First-principles data

compound	symmetry	theory	volume [Å³/atom]
Ba<sub>2</sub>PdCu	Amm2	AM05	30.3